| formula | space group | method | result |
|---|---|---|---|
| ordered Rb0.5Na0.5InBr3 | R3, rhombohedral | r2SCAN+rVV10 | effective hole mass parallel to the ab plane 1.6 m0; effective hole mass along the crystallographic c axis 1.9 m0 |
| SrInBi | P3m1, trigonal | r2SCAN+rVV10 | effective hole mass parallel to the ab plane 0.17 m0; effective hole mass along the crystallographic c axis 0.36 m0 |
| C6H12CaO14P2 | P-1, triclinic | r2SCAN+rVV10 | effective mass of holes at 8° to the b-axis 17 m0; hole effective mass at 10° from the normal to the bc plane 27 m0 |
| Cu2InBSe4 | I-4 | DFT-r2SCAN | effective hole mass parallel to the ab plane 1.1 m0; effective hole mass along the crystallographic c axis 0.93 m0 |